Calculated properties

Task: estimate the r²SCAN+rVV10 result for the etch step (*Ge)3Ge(CH3) + HCl(g) → (*Ge)2GeCl(CH3) + *GeH (HCl breaking the Ge-Ge back bond) on Ge(111):H with one H per top Ge (1.25 nm² slab cell).
Answer: Ge-Cl distance at the transition state (a bond that the reaction forms) 3.07 Å, Ge-H distance at the transition state (a bond that the reaction forms) 1.76 Å, Cl-H distance at the transition state (a bond that the reaction breaks) 2.03 Å, Ge-Ge distance at the transition state (a bond that the reaction breaks) 2.93 Å and lower bound on the transition state's imaginary frequency 385 cm-1